Simulation summary

| Formula | Space group | System | Theory | Remark | Result |
|---|---|---|---|---|---|
| amorphous indium gallium zinc oxide with an atomic ratio of In:Ga:Zn = 2:1:1 | - | In atom (bonded to 6 O; 3.83 Å from the defect) at an O vacancy (charge +2; the missing O was bonded to 1 In, 1 Ga and 2 Zn; nearest metals Zn at 1.9 Å, Ga at 2.0 Å, In at 2.0 Å, Zn at 2.7 Å and Zn at 3.7 Å) | LAK on r²SCAN geometries | such values missed their lab check, which had only other elements; a learned potential made the glass; includes a lasting rearrangement of the glass | quadrupole coupling C_Q of ¹¹⁵In 168 MHz |
| BF<sub>3</sub> adsorbed on the bare a-InGaZnO<sub>4</sub> surface (a = amorphous) | - | coverage 0.86 per nm², intact | ωB97M-V//r²SCAN+rVV10 | not checked against measurements; one small patch, and a learned potential made the glass | adsorption energy (negative if bound) -1.90 eV |
| reaction Ir(cod)Cp(g) + 5/11 (CH3)3CNH2(g) → Ir(s) + 1.795 cod(g) + 5/11 HCN(g) | - | cod: 1,5-cyclooctadiene | ωB97M(2) with measured sublimation enthalpies | the same calculation in ωB97M-V missed its lab check | reaction enthalpy at 298 K 1.68 eV |
| Al–Cr pair (neutral atoms, isolated) | - | lowest electronic state found, head-on collision, by centre-of-mass energy | scalar-relativistic CCSD(T) | not checked against measurements; less sure, as one determinant describes the pair poorly | distance of closest approach (at 10 eV) 1.444 Å; distance of closest approach (at 30 eV) 1.171 Å; distance of closest approach (at 100 eV) 0.908 Å |
| surface-hydroxylated (0001) α-Al<sub>2</sub>O<sub>3</sub> (areal density of bridging OH = 15.3 nm⁻²) | - | Al atom (in CH3Al; bonded to C, and to 3 O of the surface) of the adsorbed product of the step O-H* + O-AlMe2* → (O)2AlMe* + CH4 (earlier: AlMe3 monomer binds at O-H and loses Me as CH4), coverage 0.73 per nm² | r²SCAN ΔSCF on r²SCAN+rVV10 geometries | not checked against measurements; the product may have lower forms | core-level Al 2p3/2 binding-energy shift (relative to Al bonded to 3 C in gaseous AlMe3) -1.95 eV; initial-state part of the Al 2p3/2 shift (relative to Al bonded to 3 C in gaseous AlMe3) -1.05 eV; final-state (screening) part of the Al 2p3/2 shift (relative to Al bonded to 3 C in gaseous AlMe3) -0.90 eV |
| C atom occupying an interstitial site at the asymmetric Σ23 (5 -14 3)/(-5 -13 6) interface between bcc Mo grains misoriented by 40.5° | - | site ranked 25 of 82 from the most stable by a learned potential, 0.66 solute atoms per nm² | RPBE | not checked against measurements | segregation energy from its most stable site in bulk Mo (negative if bound) -1.49 eV |
| α-quartz silica | P3<sub>2</sub>21, no. 154 | vacancy–Hf defect pair (V<sub>O</sub>–Hf<sub>Si</sub>), charge +1, spin 1/2, about C1 symmetry, nucleus: Hf with 3 O at 1.88 Å, part of the defect, 3.02 Å from the atom with the most spin | DD-PBE0 on HSE06 geometries | this charge is never the stable one | net spin on the atom (in its Voronoi cell) 0.288 electrons |
| aqueous [Zn(C2H8N2)2(H2O)2]²⁺ | - | octahedral, singlet, ligand bound by 4 amine N; ligand, in any protonation state: ethylenediamine | B3LYP-D4/C-PCM with 12 explicit outer waters | - | mean bond length from Zn to the ligand's amine N 2.163 Å; mean bond length from Zn to water 2.253 Å; number of hydrogen bonds donated to the outer waters 7; number of hydrogen bonds accepted from the outer waters 2 |
| substitutional Ru on Al sites at the RuAl(110)/TaN(0001) interface (WC-type TaN, Ta-terminated) | - | one antisite atom per 1.51 nm², matched at 6:10 surface cells, rotated by 24.7°, TaN strained by 1.6% and -0.5% | RPBE | the same calculation in r2SCAN missed its lab check; an idealized interface, with no sites tried inside the TaN; the conductor would break within itself first | Rice-Wang change in the work of separation per antisite atom (negative if embrittling) (antisite atom on the TaN fracture surface) 1.37 eV |
| reaction Ti(N(CH3)2)4* + H* → Ti(N(CH3)2)3* + HN(CH3)2* on Si-terminated C54-TiSi2(111) | - | - | rev-vdW-DF2 | this method missed its lab check; a lower path, on which other bonds change too, may exist; the barrier may be far too high, as the path may not begin at the reactant's lowest pose; only an estimate, as no saddle converged | activation barrier from the separately adsorbed reactants 1.29 eV |
| a-Ga<sub>2</sub>O<sub>3</sub> | - | Ga atom (bonded to 5 O; 3.93 Å from the defect) at an O vacancy holding one H (charge +1; as H on metal; the missing O was bonded to 3 Ga; nearest metals Ga at 1.7 Å, Ga at 1.9 Å, Ga at 2.5 Å, Ga at 3.1 Å and Ga at 3.5 Å) | r2SCAN | not checked against measurements; a learned potential made the glass; without the cell's charged background, about 0.2 eV higher per unit of positive charge; with the core hole its sign may differ | initial-state Ga 1s binding-energy shift (relative to its element's mean in the defect-free film) 0.92 eV; initial-state Ga 1s binding-energy shift (relative to the same atom without the defect) 0.01 eV |
| monoclinic HfO<sub>2</sub> (P21/c) with 6.25% of its metal sites occupied by Si and 1.56% of its O sites empty, the vacancies being uncompensated | - | stress-free, one quasi-random Hf30Si2O63 cell | r2SCAN | not checked against measurements | shortest edge of the pseudocubic cell 5.102 Å; middle edge of the pseudocubic cell 5.113 Å; longest edge of the pseudocubic cell 5.335 Å |
| amorphous indium gallium zinc oxide with an atomic ratio of In:Ga:Zn = 1:3:2 | - | Zn atom (bonded to 4 O at 1.94 to 2.17 Å), defect-free, quenched sample 2 | HSE06 on r²SCAN geometries | such values missed their lab check; a learned potential made the glass | quadrupole coupling C_Q of ⁶⁷Zn 32.8 MHz |
| gas-phase reaction Hf(CH3O)(MeCp)2(CH3) + cyclo[NHSiH2NHSiH2] → Hf(cyclo[NSiH2NHSiH2])(CH3O)(MeCp)(CH3) + MeCpH | - | second reactant: a molecular model of a silazane ring of two Si; surface modeled: silicon nitride; MeCpH: 1-methylcyclopentadiene | transition-state theory with Eckart tunneling on ωB97M-V//ωB97X-D3(BJ) | not checked against measurements; a structure keeps a stray imaginary mode | log10 of the rate constant in cm³ molecule⁻¹ s⁻¹ (100 °C, high-pressure limit) -30.8; log10 of the rate constant in cm³ molecule⁻¹ s⁻¹ (200 °C, high-pressure limit) -27.7; log10 of the rate constant in cm³ molecule⁻¹ s⁻¹ (300 °C, high-pressure limit) -25.6; log10 of the rate constant in cm³ molecule⁻¹ s⁻¹ (400 °C, high-pressure limit) -24.1 |
| an isolated pair of neutral F and Re atoms | - | lowest electronic state found | scalar-relativistic r²SCAN | - | energy of the next electron configuration found above the lowest (0.35 Å apart) 0.19 eV; energy of the next electron configuration found above the lowest (0.45 Å apart) 0.20 eV; energy of the next electron configuration found above the lowest (0.5 Å apart) 0.59 eV; energy of the next electron configuration found above the lowest (0.6 Å apart) 0.87 eV; energy of the next electron configuration found above the lowest (0.7 Å apart) 0.51 eV; energy of the next electron configuration found above the lowest (1.3 Å apart) 0.27 eV |
| clean and atomically smooth fcc Cu(100) surface | - | 102 Å² surface cell | PBEsol + Boltzmann transport | the same calculation in r2SCAN missed its lab check | diffuseness 1 - p of electron scattering (share of drift momentum lost, 0 if specular) 0.006; added resistivity times thickness per surface of a thick film 0.07 μΩ cm nm; diffuseness 1 - p of electron scattering (share of drift momentum lost, 0 if specular) (before relaxation) 0.004; added resistivity times thickness per surface of a thick film (if it were fully diffuse) 11.47 μΩ cm nm |